Computed values

* Bi2Te2Se, 2D sheet, in-plane ε_xx = ε_yy = +2.4%: MACE-MPA-0 (machine-learned potential) lowest q = 0 optical phonon frequency ν_opt (minus sign if imaginary) 34.67 cm-1
* WMoO4 (Cmmm), -1.5% uniaxial strain along [010]: GGA-PBE lowest q = 0 optical phonon frequency ν_opt (minus sign if imaginary) 128.7 cm-1
* Ag4OI2 (I4/mmm), cell parameters taken from Na4OI2: SevenNet-l3i5 (machine-learned potential) lowest q = 0 optical phonon frequency ν_opt (minus sign if imaginary) -39.54 cm-1
* 2H-carborundum (P63mc): GGA-PBE lowest q = 0 optical phonon frequency ν_opt (minus sign if imaginary) 255.6 cm-1
* Pt4GeSi3 (R3m): MACE-MPA-0 (machine-learned potential) lowest q = 0 optical phonon frequency ν_opt (minus sign if imaginary) -66.57 cm-1
* MgHgO2 (magnesium mercury oxide) (P3m1): MACE-MPA-0 (machine-learned potential) lowest q = 0 optical phonon frequency ν_opt (minus sign if imaginary) 41.05 cm-1
* Ta3TiP4 (tantalum titanium phosphide) (Pm-3m): PET-OMat-S (machine-learned potential) lowest q = 0 optical phonon frequency ν_opt (minus sign if imaginary) -125.6 cm-1
* BC2As (Pmm2): GGA-PBEsol lowest q = 0 optical phonon frequency ν_opt (minus sign if imaginary) 336.0 cm-1
* TaNb2VO10 (tantalum niobium vanadium oxide) (Pm): PET-OMat-S+D3(BJ) (machine-learned potential) lowest q = 0 optical phonon frequency ν_opt (minus sign if imaginary) -78.66 cm-1
* LaY2LuO6 (lanthanum yttrium lutetium oxide) (P3m1): MACE-MPA-0 (machine-learned potential) lowest q = 0 optical phonon frequency ν_opt (minus sign if imaginary) 61.61 cm-1
* ZrTa2W2C5 (zirconium tantalum tungsten carbide) (Imm2): PET-OMat-S (machine-learned potential) lowest q = 0 optical phonon frequency ν_opt (minus sign if imaginary) -28.06 cm-1
* SrTiN2 (strontium titanium nitride) (P-6m2): GGA-PBE lowest q = 0 optical phonon frequency ν_opt (minus sign if imaginary) -619.0 cm-1
* C (R-3m), +1.6% biaxial strain in the (0001) plane, other dimensions held: DFT-LDA lowest q = 0 optical phonon frequency ν_opt (minus sign if imaginary) 32.14 cm-1
* Al4PSb3 (Pmm2), biaxial ε_∥ = +1%, (001) plane: GGA-PBEsol lowest q = 0 optical phonon frequency ν_opt (minus sign if imaginary) 58.33 cm-1
* wurtzite CdS (P63mc): Stillinger-Weber (force field) lowest q = 0 optical phonon frequency ν_opt (minus sign if imaginary) 96.48 cm-1
* LiMg intermetallic (P-6m2), biaxial ε_∥ = +0.75%, (10-10) plane: GGA-PBE lowest q = 0 optical phonon frequency ν_opt (minus sign if imaginary) 139.0 cm-1
* ScInAlN3 (scandium indium aluminum nitride) (P3m1): PET-MAD-S 1.6 (machine-learned potential) lowest q = 0 optical phonon frequency ν_opt (minus sign if imaginary) 145.1 cm-1
* tetragonal Bi2Pd: vdW-DF-C09 lowest q = 0 optical phonon frequency ν_opt (minus sign if imaginary) 46.07 cm-1
* PbCaZrRuO6 (F-43m): SevenNet-l3i5 (machine-learned potential) lowest q = 0 optical phonon frequency ν_opt (minus sign if imaginary) -176.9 cm-1
* BaIn2 intermetallic (P4/nmm), -3% uniaxial strain parallel to [110]: PET-OMAD-S (machine-learned potential) lowest q = 0 optical phonon frequency ν_opt (minus sign if imaginary) 46.66 cm-1
* indium trifluoride (R-3c), external pressure of 10 GPa: AM05 lowest q = 0 optical phonon frequency ν_opt (minus sign if imaginary) -31.26 cm-1
* Au3Cd intermetallic (Fm-3m): PET-OMat-S (machine-learned potential) lowest q = 0 optical phonon frequency ν_opt (minus sign if imaginary) 71.61 cm-1
* CuSbZr2O6 (P4/mmm): SevenNet-0 (machine-learned potential) lowest q = 0 optical phonon frequency ν_opt (minus sign if imaginary) -271.4 cm-1
* InGaN2 (P3m1): r²SCAN lowest q = 0 optical phonon frequency ν_opt (minus sign if imaginary) 107.8 cm-1